Simulation summary

When an In atom (with a share of the trapped electrons; neighbours O at 2.11, 2.17, 2.24, 2.46 and 2.46 Å; nearest metal Ga at 2.56 Å; 2.75 Å from the defect) at interstitial H (charge -1; as a hydroxyl; nearest metals In at 2.4 Å, Ga at 2.5 Å, Ga at 2.7 Å, In at 2.8 Å and In at 2.8 Å) in amorphous phase of In-Ga-Zn-O with 1:4:1 cation stoichiometry is calculated with LAK on r2SCAN geometries (remark: such values missed their lab check, which had only other elements; a learned potential made the glass; metals trap two of the electrons, and in HSE06 such forms are almost never as stable as charge +1; includes a lasting rearrangement of the glass), the ¹¹⁵In C_Q is -324 MHz and the quadrupolar asymmetry parameter η_Q is 0.52. We ran r2SCAN meta-GGA on a freestanding (0001) thin film (t = 1.3 nm) of TaN (tantalum(III) nitride) (P-6m2) (thickness 9 atomic layers, two Ta-terminated surfaces, plus an ordered top-side H adlayer, areal density 6.7 at./nm², T = 300 K, I ∥ [1-100]) (remark: not checked against measurements; a slightly lower magnetic state may exist) and found that its ballistic Landauer conductance per width is 4.86 G₀/nm, its ballistic conductance per unit cross-sectional area is 0.290 ×10¹⁵ S/m², its specific ballistic conductance (G/A) divided by its bulk value is 8.11 and its conductivity ratio σ/σ_bulk assuming equal, constant relaxation times is 6.62. When a H–Mg defect pair (Hᵢ–Mg_Al) in rhombohedral lanthanum aluminium oxide (R-3c) (charge -2, C1 symmetry, local vibrational mode: the highest of 3) is calculated with RPBE at r2SCAN's lattice (remark: may depend on the cell's size and k-points), the harmonic wavenumber ν̃ is 1822 cm⁻¹. We ran HSE06 on r2SCAN geometries on an O atom (bonded to 1 In and 2 Ga at 1.83 to 2.12 Å) (the lower in coupling of 2 such) in non-crystalline In-Ga oxide of metal composition In:Ga = 1:5 (no defects, quench #7) (remark: such values missed their lab check; a learned potential made the glass) and found that its electric quadrupole coupling constant C_Q of the O-17 nucleus is 5.42 MHz.